First-principles data

first transition state in the aqueous cleavage of the Si-As bond of SiH2(OH)-AsH2 (a cluster model of arsenic-doped silicon) by water, 3 further explicit waters, in pure water, direct path with no adduct; at this point: Si-O forms, Si-As breaks and H transfer by ωB97M-V/SMD//B3LYP-D4 => Wiberg bond order between the central Si and the leaving As 0.22, partial charge on the central Si from IAO population analysis 1.31 e, net atomic charge of the leaving As from IAO population analysis -0.67 e, Wiberg index of the developing Si···O bond 0.66
the first intermediate in the aqueous cleavage of the Si-As bond of Si(OH)3-AsH2 (a cluster model of arsenic-doped silicon) by HF2⁻, 3 further explicit waters, etchant at 1 mol/L, associative path; at this point: adduct by ωB97M-V/SMD//B3LYP-D4 => Wiberg bond order between the central Si and the leaving As 0.84, partial charge on the central Si from IAO population analysis 1.64 e, net atomic charge of the leaving As from IAO population analysis -0.19 e, Si-F Wiberg bond order (new bond) 0.45
intermediate in the aqueous oxidation of the Si-As bond of SiH2(OH)-AsH2 (a cluster model of arsenic-doped silicon) by HO2⁻, 3 further explicit waters, etchant at 1 mol/L, multistep oxidation; at this point: adduct by ωB97M-V/SMD//B3LYP-D4 => Wiberg bond order between the central Si and the leaving As 0.68, partial charge on the central Si from IAO population analysis 1.11 e, net atomic charge of the leaving As from IAO population analysis -0.35 e
intermediate in the aqueous oxidation of the Si-As bond of SiH2(OH)-AsH2 (a cluster model of arsenic-doped silicon) by H2O2, 3 further explicit waters, etchant at 1 mol/L, multistep oxidation; at this point: adduct by ωB97M-V/SMD//B3LYP-D4 => Wiberg bond order between the central Si and the leaving As 0.76, partial charge on the central Si from IAO population analysis 1.05 e, net atomic charge of the leaving As from IAO population analysis -0.28 e